monoclinic BaBiO3 [C2/m] | r2SCAN with spin–orbit coupling (remark: The undoped crystal's own electrons and holes change the coefficient by 10 μV/K or more up to 10¹⁸ per cm³ at 300 K, up to 10²⁰ at 600 K and up to 10²⁰ at 900 K, and the second set's often at heavier doping and lower temperature too. Those values, of which some even have their sign reversed, hang on the gap, and on giving electrons and holes the same relaxation time. r2SCAN usually makes a gap too narrow. HSE06 gives these bands a gap of 0.59 eV) | ni at 300 K: 3.4e+17 per cm³ | ni at 600 K: 8.5e+18 per cm³ | ni at 900 K: 3.2e+19 per cm³
hexagonal AlTe [P6₃/mmc] | r2SCAN with spin–orbit coupling (remark: The undoped crystal's own electrons and holes change the coefficient by 10 μV/K or more up to 10¹⁸ per cm³ at 900 K, and the second set's often at heavier doping and lower temperature too. Those values hang on the gap, and on giving electrons and holes the same relaxation time. r2SCAN usually makes a gap too narrow. HSE06 gives these bands a gap of 1.38 eV) | ni at 600 K: 2.1e+15 per cm³ | ni at 900 K: 1.3e+17 per cm³
alpha-As | HSE06 with spin–orbit coupling | ni at 300 K: 2.6e+20 per cm³ | ni at 600 K: 2.8e+20 per cm³ | ni at 900 K: 3.2e+20 per cm³
tetragonal Ag₂ZnSiTe₄ [I-42m] | HSE06 with spin–orbit coupling | ni at 600 K: 7.3e+15 per cm³ | ni at 900 K: 2.4e+17 per cm³
SnNS [P21/c] | r2SCAN with spin–orbit coupling | ni at 900 K: 6.8e+15 per cm³
orthorhombic ZrGeSe₃S [Cmc2₁] | r2SCAN with spin–orbit coupling (remark: The undoped crystal's own electrons and holes change the coefficient by 10 μV/K or more up to 10¹⁸ per cm³ at 900 K, and the second set's often at heavier doping and lower temperature too. Those values hang on the gap, and on giving electrons and holes the same relaxation time. r2SCAN usually makes a gap too narrow. HSE06 gives these bands a gap of 1.24 eV) | ni at 600 K: 1.5e+16 per cm³ | ni at 900 K: 5.3e+17 per cm³
CdUO4 [Cmmm] | r2SCAN with spin–orbit coupling (remark: The holes are so heavy that they may hop rather than move in bands, which the calculation assumes) | ni at 900 K: 1.8e+16 per cm³
chalcopyrite InAlAs₂ [I-42d] | HSE06 with spin–orbit coupling | ni at 900 K: 8.3e+14 per cm³
monoclinic NbS₄ [C2/c] | r2SCAN with spin–orbit coupling (remark: The undoped crystal's own electrons and holes change the coefficient by 10 μV/K or more up to 10¹⁸ per cm³ at 900 K, and the second set's often at heavier doping and lower temperature too. Those values hang on the gap, and on giving electrons and holes the same relaxation time. r2SCAN usually makes a gap too narrow) | ni at 600 K: 6.2e+15 per cm³ | ni at 900 K: 4.4e+17 per cm³
tetragonal TlInTe₂ [I4/mcm] | r2SCAN with spin–orbit coupling (remark: The undoped crystal's own electrons and holes change the coefficient by 10 μV/K or more up to 10¹⁸ per cm³ at 600 K and up to 10¹⁹ at 900 K, and the second set's often at heavier doping and lower temperature too. Those values hang on the gap, and on giving electrons and holes the same relaxation time. r2SCAN usually makes a gap too narrow. HSE06 gives these bands a gap of 0.84 eV) | ni at 300 K: 3.9e+13 per cm³ | ni at 600 K: 7e+16 per cm³ | ni at 900 K: 1.2e+18 per cm³
monoclinic Cu₂CdGeSe₃S [Cm] | HSE06 with spin–orbit coupling | ni at 600 K: 1.1e+15 per cm³ | ni at 900 K: 6e+16 per cm³
orthorhombic BaLaAgTeS₂ [Cmcm] | r2SCAN with spin–orbit coupling | ni at 900 K: 1.5e+16 per cm³
monoclinic Tl₂Te₃ [C2/c] | HSE06 with spin–orbit coupling | ni at 600 K: 6e+16 per cm³ | ni at 900 K: 1.4e+18 per cm³
tetragonal BaCu₂Se₂ [I4/mmm] | r2SCAN with spin–orbit coupling (remark: The undoped crystal's own electrons and holes change the coefficient by 10 μV/K or more up to 10¹⁸ per cm³ at 600 K and up to 10¹⁹ at 900 K, and the second set's often at heavier doping and lower temperature too. Those values, of which some even have their sign reversed, hang on the gap, and on giving electrons and holes the same relaxation time. r2SCAN usually makes a gap too narrow. HSE06 gives these bands a gap of 1.16 eV) | ni at 300 K: 1e+14 per cm³ | ni at 600 K: 2.2e+17 per cm³ | ni at 900 K: 3.6e+18 per cm³
rhombohedral GeSbTe₃ [R-3] | HSE06 with spin–orbit coupling | ni at 300 K: 3.9e+15 per cm³ | ni at 600 K: 4.1e+17 per cm³ | ni at 900 K: 3e+18 per cm³
tetragonal AgCd₂InS₄ [I-42m] | r2SCAN with spin–orbit coupling (remark: The undoped crystal's own electrons and holes change the coefficient by 10 μV/K or more up to 10¹⁸ per cm³ at 900 K, and the second set's often at heavier doping and lower temperature too. Those values hang on the gap, and on giving electrons and holes the same relaxation time. r2SCAN usually makes a gap too narrow. HSE06 gives these bands a gap of 1.77 eV) | ni at 600 K: 4.4e+14 per cm³ | ni at 900 K: 3.9e+16 per cm³